Calculated properties

compound	symmetry	method	effective mass of electrons along the crystallographic b axis [m_e]	m_e* at 6° from the (100) plane normal [m_e]	electron effective mass along a direction 6° from [001] [m_e]
Li₄AlSbO₆	C2, #5	DFT (r2SCAN)	0.58	0.59	0.89